First-principles data

- Cd3Zn2Se3STe (Cm), -1% uniaxial strain along [010]: r2SCAN frequency of the lowest Γ-point optical mode (negative values denote imaginary frequencies) 32.06 cm⁻¹
- Cl4HgPbTl2 (No. 12): r2SCAN frequency of the lowest Γ-point optical mode (negative values denote imaginary frequencies) 19.03 cm⁻¹, mean high-frequency relative permittivity 4.661, zero-frequency electronic refractive index (directional average) 2.159
- BaSiZn (No. 187): PET-OMat-S (machine-learned potential) frequency of the lowest Γ-point optical mode (negative values denote imaginary frequencies) 94.82 cm⁻¹
- NbP2Ti (No. 160): PBEsol frequency of the lowest Γ-point optical mode (negative values denote imaginary frequencies) 213.3 cm⁻¹, phonon-limited basal-plane resistivity at room temperature 35.09 μΩ-cm, phonon contribution to the c-axis resistivity at room temperature 27.39 μΩ-cm, EPC constant λ 0.478, electronic mean free path at room temperature 4.306 nm
- Ag4ScY (No. 12), +1.5% (010) biaxial strain: r2SCAN frequency of the lowest Γ-point optical mode (negative values denote imaginary frequencies) 74.37 cm⁻¹
- Ag2BiGaS4 (No. 82), lattice parameters set to Ag2BiGaSe4 values: MACE-MPA-0 (machine-learned potential) frequency of the lowest Γ-point optical mode (negative values denote imaginary frequencies) 33.27 cm⁻¹
- BeSe (No. 129), uniaxially strained by -0.5% along [100]: r²SCAN+D3(BJ) frequency of the lowest Γ-point optical mode (negative values denote imaginary frequencies) 138.2 cm⁻¹
- TiNb2N3 (P63/mmc): PBEsol frequency of the lowest Γ-point optical mode (negative values denote imaginary frequencies) 72.31 cm⁻¹, phonon-limited basal-plane resistivity at room temperature 25.93 μΩ-cm, phonon contribution to the c-axis resistivity at room temperature 24.15 μΩ-cm, EPC constant λ 0.313, electronic mean free path at room temperature 7.428 nm
- Pb2ZnO2Br2 (C2/m): r²SCAN+rVV10 frequency of the lowest Γ-point optical mode (negative values denote imaginary frequencies) 61.88 cm⁻¹
- AgCdCuSc (No. 216): HSE06 frequency of the lowest Γ-point optical mode (negative values denote imaginary frequencies) 93.64 cm⁻¹
- NbTiSb (P4/nmm): PBEsol frequency of the lowest Γ-point optical mode (negative values denote imaginary frequencies) 63.37 cm⁻¹
- Nb4W (I4/m), +1.5% biaxial strain in the (001) plane: PBEsol frequency of the lowest Γ-point optical mode (negative values denote imaginary frequencies) 140.3 cm⁻¹
- InNi3Sn2 (No. 191): SevenNet-l3i5 (machine-learned potential) frequency of the lowest Γ-point optical mode (negative values denote imaginary frequencies) 39.56 cm⁻¹
- BeS (No. 136), +1.5% (001) biaxial strain: r2SCAN frequency of the lowest Γ-point optical mode (negative values denote imaginary frequencies) 81.86 cm⁻¹, Tr(κ_L)/3 at room temperature 58.58 W/(m·K), lattice thermal conductivity perpendicular to the c axis at room temperature 46.56 W/(m·K), c-axis lattice thermal conductivity at room temperature 82.61 W/(m·K), orientation-averaged phonon thermal conductivity at room temperature for isotopically pure material 60.90 W/(m·K)
- CdHg4Se3Te2 (No. 44): r2SCAN frequency of the lowest Γ-point optical mode (negative values denote imaginary frequencies) 13.12 cm⁻¹
- Al2GaHf (No. 123): HSE06 frequency of the lowest Γ-point optical mode (negative values denote imaginary frequencies) 122.6 cm⁻¹
- Al3As4In3Sb2 (No. 156): HSE06 frequency of the lowest Γ-point optical mode (negative values denote imaginary frequencies) 31.32 cm⁻¹
- At2HLu (No. 194), under 2 GPa: PET-MAD-S 1.6+D3(BJ) (machine-learned potential) frequency of the lowest Γ-point optical mode (negative values denote imaginary frequencies) 18.55 cm⁻¹
- ordered InP0.75Sb0.25 (No. 160): HSE06 frequency of the lowest Γ-point optical mode (negative values denote imaginary frequencies) 34.85 cm⁻¹
- AlO4V (No. 216), (001) plane strained biaxially by +2%, remaining dimensions unchanged: BLYP+U frequency of the lowest Γ-point optical mode (negative values denote imaginary frequencies) 107.1 cm⁻¹
- Ga2Pd2YZn (No. 164): PBEsol frequency of the lowest Γ-point optical mode (negative values denote imaginary frequencies) 84.70 cm⁻¹, phonon-limited basal-plane resistivity at room temperature 25.45 μΩ-cm, phonon contribution to the c-axis resistivity at room temperature 43.18 μΩ-cm, EPC constant λ 0.695, electronic mean free path at room temperature 4.556 nm
- InNbO4 (P2/c), +3% shear strain between [100] and [010]: PBEsol frequency of the lowest Γ-point optical mode (negative values denote imaginary frequencies) 113.3 cm⁻¹
- ordered Cs0.5Li2.5Bi (No. 156): r2SCAN frequency of the lowest Γ-point optical mode (negative values denote imaginary frequencies) 22.96 cm⁻¹
- Al3InP2Sb2 (No. 8), [010], [001] shear strain component = +0.75%: r2SCAN frequency of the lowest Γ-point optical mode (negative values denote imaginary frequencies) 49.19 cm⁻¹